Simulation summary

## a-HfO2 with an OH site density of 6.7 sites/nm², tetrakis(dimethylamido)hafnium adsorbed on a full inhibitor layer of dichlorodimethylsilane (bound by SiMe2Cl2 + H* → SiC2H6Cl* + HCl; 3.3 per nm²), 1.19 nm² cell, gas at 10 Pa
transition-state theory on ωB97M-V//r2SCAN+rVV10 results
remark: not checked against measurements; one patch of a glass that a learned potential made; with estimated vibrations
log10 θ_mol,eq (fractional, non-reactive) at 250 °C: -7.2